First-principles data

Crystal, Space group, Theory, Shear modulus of elasticity [GPa], Young's modulus E [GPa]
BePtS2, P-4m2, DFT (r2SCAN), 45, 120
GeIr2Te3, P21, r2SCAN+rVV10, 90, 223
Pt6InSn, P4/mmm, DFT (PBEsol), 77, 209
Mn3As, I-4, DFT (r2SCAN), 37, 94
CsCuO, Pnma, r2SCAN+U, 8, 23
NH4Al6(C3H6ON5)F20·H2O, P1, r2SCAN+rVV10, 32, 74
HfTi3N5, C2/m, DFT (r2SCAN), 165, 409
Hf2Nb2Te, P4/nmm, r2SCAN+rVV10, 39, 97
TiTaIrPtSi2, Pmm2, DFT (PBEsol), 80, 212
LaAlN2, I-42d, r2SCAN+rVV10, 62, 162
La2Y, P6_3/mmc, DFT (PBEsol), 19, 48
CsY6Bi2Te5, P3m1, DFT (r2SCAN), 23, 60
Bi2SbAsO8, P-1, r2SCAN+rVV10, 77, 193
LiGaGe2Si5As2, P21/m, r2SCAN+rVV10, 37, 92
Tm2NiSn6, Cmmm, DFT (r2SCAN), 44, 109
FeOF, Pmn2_1, DFT (r2SCAN), 61, 162
Zr2BS MAX phase, -, DFT (PBEsol), 108, 262
Be3SiAs2Se2, Pmc2_1, r2SCAN+rVV10, 59, 143
Zr4CN3, I4/mmm, DFT (PBEsol), 171, 421
Ni2(PO4)F, C2/c, r2SCAN+U, 57, 151
NaHg7, P-6m2, DFT (r2SCAN), 2, 7
Cs7Cu7O12(O2)2, P-1, r2SCAN+U, 9, 23
Ni3H2Se, P4/nmm, DFT (PBEsol), 37, 92
Ti5NbC6, C2/m, DFT (r2SCAN), 204, 490